Crystal, Case, Theory, Remark, Result
HCOOH(ad) → HCOO(ad) + H(ad) on EtCp/Ru(0001) (EtCp precoverage 1.9 × 10¹⁴ cm⁻²), 1.59 nm² cell, rev-vdW-DF2, this method missed its lab check on clean surfaces' barriers; the clean surface's cell may differ in width, "TS energy shift, covered minus clean surface, gas-referenced -0.09 eV"
TiHNCl(ads) → TiNCl(ads) + H(ads) on TiN(100) with mixed N/Ti termination, -, r2SCAN+rVV10//rev-vdW-DF2, the same calculation in rev-vdW-DF2 missed its lab check, "ETS − EIS, with the adsorbed reactant as initial state 1.73 eV"